Simulation summary

r2SCAN gives Lu2Co12P7 (P-6) an average volume per atom of 12 Å^3/atom.
PBE predicts that Nb7Ir6B7 (P-6) has an average volume per atom of 13 Å^3/atom.